Computed values

compound; symmetry; case; method; remark; result
cubic magnesium oxide; Fm3̄m, no. 225; B_{Mg}–Sc_{Mg} complex, charge +1, spin 1/2, about Cs symmetry, nucleus: O with 1 B at 1.53 Å and 5 Mg at 2.09 to 2.40 Å, 1.53 Å from the atom with the most spin, mean of 2 alike; r2SCAN on HSE06 geometries; -; "¹⁷O CQ -4.26 MHz; atomic spin population (Voronoi partitioning) 0.041 electrons"
ferroelectric orthorhombic hafnium oxide; -; Ti_{Hf}–Oᵢ complex, charge +1, spin 1/2, about C1 symmetry, nucleus: O with 1 Ti at 2.04 Å and 2 Hf at 2.04 to 2.17 Å, 2.43 Å from the atom with the most spin; r2SCAN on HSE06 geometries; "this charge is never the stable one; the electron may be partly the host's own; the sign means little, as η is near 1"; ¹⁷O CQ -1.57 MHz
α-alumina; R3̄c, no. 167; Mn_{Al}, charge 0, spin 2, about C1 symmetry, nucleus: O with 3 Al at 1.87 to 2.00 Å and 1 Mn at 1.88 Å, 1.88 Å from the atom with the most spin; DD-PBE0 on HSE06 geometries; the sign means little, as η is near 1; ¹⁷O CQ 2.89 MHz
baddeleyite (zirconia); -; C_{O}–N_{O} complex, charge +2, spin 1/2, on the O site with 3 Zr at a mean 2.09 Å and the O site with 3 Zr at a mean 2.09 Å, about C1 symmetry, nucleus: O with 4 Zr at 2.13 to 2.29 Å, 2.61 Å from the atom with the most spin; r2SCAN on HSE06 geometries; -; "¹⁷O CQ -0.91 MHz; atomic spin population (Voronoi partitioning) 0.020 electrons"
cubic yttrium oxide; -; Al_{Y}–Oᵢ complex, charge +1, spin 1/2, on the Y site with 6 O at a mean 2.28 Å, about C1 symmetry, nucleus: O with 1 Al at 1.94 Å and 3 Y at 2.33 to 2.51 Å, 3.04 Å from the atom with the most spin; r2SCAN on HSE06 geometries; this charge is never the stable one; "¹⁷O CQ -1.94 MHz; atomic spin population (Voronoi partitioning) 0.022 electrons"
zircon-type hafnium silicate; -; N_{O}–N_{O} complex, charge -1, spin 1/2, about C1 symmetry, nucleus: O with 1 Si at 1.63 Å and 2 Hf at 2.12 to 2.25 Å, 2.81 Å from the atom with the most spin; r2SCAN on HSE06 geometries; "this charge is never the stable one; the sign means little, as η is near 1"; ¹⁷O CQ -2.51 MHz
ordered Hf₀.₅Zr₀.₅O₂; Pc, no. 7; La_{Zr}–W_{Hf} complex, polar orthorhombic phase, Hf and Zr in alternate (001) planes, charge -2, spin 3/2, about C1 symmetry, nucleus: O with 2 Zr at 2.01 to 2.14 Å and 1 W at 2.06 Å, 2.06 Å from the atom with the most spin; DD-PBE0 on HSE06 geometries; the sign means little, as η is near 1; ¹⁷O CQ -2.04 MHz
zincite (zinc oxide); -; Os_{Zn}, charge +3, spin 1/2, about Cs symmetry, nucleus: O with 1 Os at 2.02 Å and 3 Zn at 2.06 to 2.08 Å, 2.02 Å from the atom with the most spin; r2SCAN on HSE06 geometries; -; "¹⁷O CQ -3.63 MHz; atomic spin population (Voronoi partitioning) 0.058 electrons"